## rhombohedral MgN4Nb4 (space group R-3m)
r2SCAN meta-GGA results
mass density: 7.26 g/cc
energy above the convex hull of competing phases: 111 meV atom⁻¹
cohesive energy: 6.34 eV per atom
N(EF): 0.15 per eV per atom

## spinel Co3Se4 (space group Fd-3m)
r2SCAN meta-GGA results
mass density: 6.58 g/cc
energy above the convex hull of competing phases: -18 meV atom⁻¹
cohesive energy: 3.80 eV per atom
observed: density = 6.17 g/cm³ (bornhardtite)